| formula | symmetry | system | theory | remark | result | measured |
|---|---|---|---|---|---|---|
| monoclinic Ca4ScGaAl2O10 | P2_1/c, #14 | ion: H, by: interstitial, directions: 1 | HSE06 (on a learned potential's structures, which DFT didn't relax again where its forces were small, with any size correction from that potential's own relaxations, and in HSE06's lattice) | - | Em (H_i, lowest-barrier path, HSE06) 0.75 eV | - |
| orthorhombic BiHf7Si7BO32 | Pmm2, #25 | (010) slab | r2SCAN+rVV10 | - | semilocal ionization energy 7.98 eV; semilocal EA 6.59 eV | - |
| alpha-As4S4 | - | - | r2SCAN+rVV10 | - | volumetric mass density 3.60 g cm⁻³; energy relative to competing phases 22 meV per atom; atomization energy per atom 3.21 eV per atom | density = 3.56 g/cm³ (realgar, specific gravity) |
| orthorhombic TiGe | Pnma, #62 | - | DFT (PBEsol) | - | E_form -0.67 eV per atom | - |
| Y7Cu15ZnTaO32 | P1 | - | r2SCAN+U | the magnetic order is undecided | magnetic moment 0.02 Bohr magnetons per atom | - |
| YMgZr3N5 | C2/m | - | DFT (PBEsol) | - | shear modulus 147 GPa; elastic modulus 359 GPa | - |
| Zn3CoSe4 | P-4m2 | - | HSE06 hybrid DFT | - | theoretical Eg^dir 2.95 eV; theoretical band gap including spin-orbit coupling 2.94 eV | - |
| orthorhombic Mo3Ge2Si4 | Immm, #71 | (013) slab | r2SCAN meta-GGA | - | workfunction 4.41 eV | - |
| Mg2HfSn3I14 | P1 | - | HSE06 hybrid DFT | - | average volume per atom 45.2 Å³ per atom | - |
| trigonal Al2TiS4 | P-3m1, #164 | - | r2SCAN+rVV10 | - | shear modulus 22 GPa; elastic modulus 57 GPa | - |
| orthorhombic GeO2 | Pbca, #61 | - | r2SCAN meta-GGA | - | magnetic moment 0.00 Bohr magnetons per atom | - |
| hexagonal Dy3Co11B4 | P6/mmm, #191 | (0001) slab | BEEF-vdW, on RPBE's structures | - | BEEF-vdW nitrogen adsorption energy E_ads -1.11 eV | - |